When interstitial H in Sr(NO3)2 [Pa-3] (in equilibrium with the phases into which the crystal would decompose) is calculated with r2SCAN with HSE06 band edges (remark: further charges may be stable), the E_f(q = +1, E_F = E_VBM) is -0.37 eV, the E_f(q = 0, E_F = E_VBM) is 3.00 eV and the E_f(q = -1, E_F = E_VBM) is 6.23 eV. When Al at the Si position in Ac3Si2S8I [C2/c] (at the allowed chemical potentials that minimize its formation energy) is calculated with r2SCAN+rVV10 with HSE06 band edges (remark: further charges may be stable), the E_f(q = +1, E_F = E_VBM) is 0.14 eV and the E_f(q = -1, E_F = E_VBM) is 1.87 eV. When Mg at the Ga position in luzonite-type InGa3P4 [P-43m] (at the allowed chemical potentials that minimize its formation energy) is calculated with r2SCAN with HSE06 band edges, the E_f(q = 0, E_F = E_VBM) is 1.24 eV and the E_f(q = -1, E_F = E_VBM) is 1.29 eV. We ran r2SCAN with HSE06 band edges on F on O's site in Sc2In4O9 [P-3c1] (site 12g at 0.04 0.36 0.92, in the growth that favours it most) and found that its E_f(q = +1, E_F = E_VBM) is -2.67 eV and its E_f(q = 0, E_F = E_VBM) is 1.31 eV.